Simulation summary

We ran DFT-HSE06 on rhombohedral K5AgAs2 (potassium silver arsenide) (R-3m, no. 166) and found that its mean atomic volume is 32.9 Å3/atom.
We ran N12 on tetragonal VBaSe2H (P4/mmm, no. 123) (remark: not the ground state) and found that its electronic density of states near the Fermi level (within about 0.4 eV) is 0.719 states/eV per atom and its largest on-site spin moment is 1.684 Bohr magnetons.
When Al2TiO5 (Pnnm) is calculated with DD-PBE0, the computed energy band gap is 6.66 eV.
We ran MGGAC on hexagonal Y8Pd intermetallic (P-62m, no. 189) and found that its electronic density of states near the Fermi level (within about 0.2 eV) is 1.117 states/eV per atom.
We ran MACE-MPA-0 (machine-learned potential) on tetragonal Cd4HgSe5 (cadmium mercury selenide) (I-4, no. 82) and found that its lowest zone-center optical phonon frequency (negative if imaginary) is 33.97 cm^-1.
We ran DFT-HSE06 on trigonal ZnNi2Br6 (zinc nickel bromide) (P-31m, no. 162) (keeping the CdNi2Br6 lattice) (remark: doubtful) and found that its conduction-band effective mass is 2.06 mₑ.
We ran MACE-MPA-0 (machine-learned potential) on trigonal Zr2MoSn2Se10 (zirconium molybdenum tin selenide) (P3m1, no. 156) (remark: doubtful: it includes the strain energy of another functional's geometry) and found that its formation energy per atom is -0.71 eV/atom.
We ran DFT-PBEsol on cubic CaTiF6 (calcium hexafluorotitanate) (Fm-3m, no. 225) (remark: doubtful) and found that its hole eff. mass (directional harmonic avg.) is 4.542 mₑ.
When monoclinic CoSi2 (cobalt disilicide) (C2/m, no. 12) (keeping the CoGe2 lattice) is calculated with PET-OMat-S (machine-learned potential), the Voigt–Reuss–Hill shear modulus is 49.50 GPa, the Hill Young's modulus EH is 120.8 GPa, the Voigt-Reuss-Hill Poisson ratio ν_VRH is 0.220, the longitudinal acoustic velocity (polycrystalline average) is 5.652 km/s, the transverse acoustic velocity vT in polycrystalline form is 3.386 km/s and the Debye temperature ΘD from the average sound velocity is 454.7 K. Measurements on unstrained CoSi2 (Fm-3m) find a Young's modulus of 160 GPa and a Debye temperature of 520 K (calorimetric, low-temperature specific heat).
When Mn2AlB2 MAB phase (Cmmm) (-1% uniaxial strain along [001]) is calculated with DFT-PBEsol, the largest Mn–ligand distance in the first coordination shell is 2.152 Å and the average Poisson strain is 0.169 %.
We ran GLLB-SC on fluorite calcium fluoride (under biaxial strain of -1.5% in the (110) plane) and found that its conduction-band effective mass is 0.62 mₑ.
We ran rev-vdW-DF2 on trigonal Ca2PbCl6 (calcium lead chloride) (P-31m, no. 162) and found that its mean atomic volume is 28.9 Å3/atom.
We ran DFT-HSE06 on monoclinic Gd2TaNbO8 (gadolinium tantalum niobium oxide) (P2, no. 3) and found that its computed energy band gap is 5.10 eV.
We ran DFT-PBEsol on Co4Ga (I4/m) and found that its electronic density of states near the Fermi level (within about 0.2 eV) is 1.345 states/eV per atom, its spin polarization near the Fermi level is -65.18 %, its largest on-site spin moment is 1.322 Bohr magnetons, its MAE per atom (> 0 for easy axis) is 0.101 meV per atom, its magneto-crystalline anisotropy energy (MAE) per volume (positive values favour an easy axis) is 1.498 MJ/m³ and its orbital moment m_orb of the most strongly magnetic element is 0.067 Bohr magnetons.
When tetragonal FePd6Ir intermetallic (P4/mmm, no. 123) is calculated with MACE-MPA-0 (machine-learned potential), the mean atomic volume is 14.9 Å3/atom.
We ran SevenNet-0 (machine-learned potential) on tetragonal Ba2RuZnN (barium ruthenium zinc nitride) (P4/mmm, no. 123) and found that its elastic stiffness coefficient c44 is 10.41 GPa, its Voigt-Reuss-Hill Poisson ratio ν_VRH is 0.331, its longitudinal acoustic velocity (polycrystalline average) is 3.555 km/s, its transverse acoustic velocity vT in polycrystalline form is 1.787 km/s and its Debye temperature ΘD from the average sound velocity is 197.0 K.
When rhombohedral LaCu2Ga intermetallic (R-3m, no. 166) is calculated with DFT-HSE06 (remark: doubtful: it includes the strain energy of another functional's geometry), the E − E(P63/mmc) is -4.66 meV per atom.
We ran DFT-PBEsol on orthorhombic BaCuSn2 intermetallic (Cmcm, no. 63) and found that its formation energy per atom is -0.50 eV/atom.
We ran DFT-PBEsol on BaSb7O9 (P4/mmm) (remark: without LO-TO splitting) and found that its ω_max(Γ) is 686 cm^-1.
When hexagonal SiGe (P-6m2, no. 187) (under biaxial strain of +1.5% in the (10-10) plane) is calculated with Tersoff (force field), the lowest zone-center optical phonon frequency (negative if imaginary) is 84.79 cm^-1.
When AgAuI4 (C2/m) is calculated with SOGGA11, the 589 nm reflectivity is 12.96 %, the RI at 589 nm is 1.354, the 589 nm extinction coefficient is 0.825, the RI at 193 nm is 1.887 and the 193 nm extinction coefficient is 1.637.
When SnH4 (I-43m) is calculated with r²SCAN+D3(BJ) (remark: doubtful), the hole eff. mass (directional harmonic avg.) is 0.926 mₑ.
We ran rMGGAC on wolframite-type MgMoO4 (P2/c) and found that its conduction-band effective mass is 1.91 mₑ.
We ran PET-OMat-S (machine-learned potential) on tetragonal VCuCd2 intermetallic (P4/mmm, no. 123) (remark: not the ground state; without LO-TO splitting) and found that its ω_max(Γ) is 216 cm^-1.